Calculated properties

GGA-PBEsol run on HfNbInC (P-3m1, trigonal) finished: electron-phonon resistivity at 300 K = 29.7 μΩ·cm
r2SCAN meta-GGA run on TaMoRh6 (P-6m2, hexagonal) finished: electron-phonon resistivity at 300 K = 14.6 μΩ·cm
GGA-PBEsol run on MoPd2 (Cmcm) finished: electron-phonon resistivity at 300 K = 16.2 μΩ·cm
r2SCAN meta-GGA run on NiCu2 (I4/mmm, tetragonal) finished: electron-phonon resistivity at 300 K = 2.9 μΩ·cm
r2SCAN meta-GGA run on YCoGa5 (P4/mmm, tetragonal) finished: electron-phonon resistivity at 300 K = 14.4 μΩ·cm
r2SCAN meta-GGA run on NiRhAl2 (P3m1, trigonal) finished: electron-phonon resistivity at 300 K = 15.0 μΩ·cm
GGA-PBEsol run on Ti2ZnAl (I4/mmm, tetragonal) finished: electron-phonon resistivity at 300 K = 22.2 μΩ·cm
GGA-PBEsol run on ZrMoZn4 (F-43m, cubic) finished: electron-phonon resistivity at 300 K = 41.2 μΩ·cm